DFT results

Crystal & Space group & Theory & Lowest optical phonon at the zone centre (negative if imaginary) [cm⁻¹] \\
\hline
B₂La & I4/mmm, tetragonal & GGA-PBEsol & 159.6 \\